Calculated properties

SnGe3 in C2/m, neutral Ge vacancy (site 3 of 6), 32-atom cell, Sn-rich; r2SCAN meta-GGA; defect formation energy: 2.61 eV
Cr2AlB2 in Cmmm; DFT (PBEsol); volume: 9.3 Å³/atom
CuZr4C2N in R-3m, #166, (11-20) surface plane, 4.9 Å film; SOGGA; work function: 3.13 eV
CsUHfTe5 in Pmma; PBEsol+SOC; calculated band gap: 0.00 eV
Hf2ScN3 in P-3m1, #164, (10-10) surface plane, 8.2 Å film; r2SCAN meta-GGA; density of states within about 0.2 eV of the Fermi level: 0.347 states/eV per atom
ordered AgTe0.5S0.5 in Cmc21, #36, (100) surface plane, 4.4 Å film; SG4; ionization energy: 4.80 eV
ordered Hf0.75Zr0.25S1.75Te0.25 in P3m1, #156, Ta(Zr) defect, 1 in 4; r2SCAN+D3(BJ)-ATM (remark: doubtful: it includes the strain energy of another functional's geometry); substitution energy: 1.86 eV
Pd6Pt2V in Fmmm, #69, Cu(Pt) defect, 1 in 6; WC; density of states within about 0.4 eV of the Fermi level: 0.973 states/eV per atom
zinc tetracyanidoborate in P-3m1, #164, two-dimensional structure, 2 layers; HSE06+D3; electron affinity: 4.30 eV
RuMnCrAs in F-43m, #216, (110) surface plane, 8.3 Å film; BEEF-vdW (remark: doubtful: it includes the strain energy of another functional's geometry); surface energy: 0.98 J/m2
Tl2SrO2 in R-3m, #166; r2SCAN+D3(BJ); volume: 20.7 Å³/atom
Li2BaAs2 in I4/mmm, (100) surface, 9.0 Å film; HSE06 hybrid DFT; calculated band gap: 0.81 eV
Ti2TaSi6 in C222, (001) surface, 13.1 Å film; HSE06 hybrid DFT; calculated band gap: 0.00 eV
ordered GaP0.5Sb0.5 in P3m1, #156, (11-20) surface plane, 4.1 Å film; r2SCAN meta-GGA; ionization energy: 5.59 eV
Ga6P5As in P2; SCAN; calculated widest gap near the Fermi level: 1.762 eV; calculated gap between filled and empty levels: 1.762 eV
Ta2TiGe6 in C222, #21, (001) surface plane, 20.2 Å film; HSE06 hybrid DFT; density of states within about 0.2 eV of the Fermi level: 0.446 states/eV per atom